{"formula": "α-cristobalite SiO2(101) with 4.9 single silanols per nm²", "case": "reaction O-H* + ZrCp(NMe2)3 → O-Zr(NMe2)3* + CpH (first ligand exchange), 1.63 nm² cell", "xc": "transition-state theory on HSE06-D3(BJ)//r2SCAN+rVV10 with a ωB97M-V cluster correction", "remark": "r2SCAN+rVV10 missed its lab check on barriers; a barrierless path may exist; a higher saddle may lie on the way", "log10 of the first-order rate constant in s⁻¹ for barrier crossing from the adsorbed state at 100 °C": 1.0, "log10 of the first-order rate constant in s⁻¹ for barrier crossing from the adsorbed state at 200 °C": 3.6, "log10 of the first-order rate constant in s⁻¹ for barrier crossing from the adsorbed state at 300 °C": 5.4, "log10 of the first-order rate constant in s⁻¹ for barrier crossing from the adsorbed state at 400 °C": 6.6}
{"formula": "(001)-(2×1) surface of Ge, clean away from the reaction site", "case": "reaction Al(CH3)2* → AlCH3* + CH3* (decomposition of an adsorbed fragment; the group's CH3 moves to a surface Ge atom that is three or more bonds from its site, and its Al atom bonds to a surface Ge atom that is two bonds from its site) at the two atoms of one dimer (Ge-Al(CH3)2 and Ge-CH3), in-plane supercell area 2.56 nm²", "xc": "transition-state theory on r2SCAN+rVV10", "remark": "this method missed its lab check on barriers; a state with two lone dangling bonds may have a lower, spin-polarized form", "log10 of k in 1/s for the activated step at a temperature of 300 °C": 7.2, "log10 of k in 1/s for the activated step at a temperature of 400 °C": 7.9, "log10 of k in 1/s for the activated step at a temperature of 500 °C": 8.4}